DFT results

1. pristine RuAl (110) facet, C atom (bonded to 3 H and C; C-C 1.52 Å) of intact adsorbed GaEt3, coverage 1.00 per nm²: PBEsol ΔSCF on r²SCAN+rVV10 geometries (remark: its lab check passed, but had no case like this; partly dissociated, with a bond stretched by over 18%; at best metastable, as a reacted form is lower) Fermi-referenced C 1s XPS binding energy calibrated to a single measured peak 284.42 eV
2. hydroxylated monoclinic HfO2(-111), with 2.3 terminal OH and 2.3 bridging OH per nm², C atom (in C5MoO5; bonded to O and Mo; C-O 1.15 Å, C-Mo 1.97 Å) of the adsorbed product of the step Mo(CO)6 → Mo(CO)5* + CO, coverage 0.76 per nm²: PBEsol ΔSCF on r²SCAN+rVV10 geometries (remark: its lab check passed, but had no case like this; the product may have lower forms) C 1s core ionization energy (relative to the vacuum level of the surface with no adsorbate, calibrated using one experimental peak) 291.51 eV